First-principles data

crystal  system  method  remark  result
amorphous SiO2 with 4.1 OH/nm²  reaction MoF6 → MoF5* + F* at a full inhibitor layer of bis(dimethylamino)dimethylsilane (bound by SiMe2(NMe2)2 + H* → SiC4H12N* + C2H7N; 2.1 per nm²), 1.45 nm² cell  HSE06-D3(BJ)//r2SCAN+rVV10  not checked against measurements; its electronic state is in doubt; one patch of a glass that a learned potential made; the slab has a lower form  ΔE‡ (from the adsorbed state) 1.89 eV
clean TiN(100)  etch step *NH + HF(g) → F (on 1 Ti) + *NH-H (HF splitting its H-F bond; once the site has reacted with 1 HF), 1.16 nm² cell  r2SCAN+rVV10  not checked against measurements; a barrierless path may exist; a higher saddle may lie on the way  ΔE‡ relative to the adsorbed state 1.02 eV; transition state energy with respect to the separated reactants -0.21 eV; reverse barrier 0.39 eV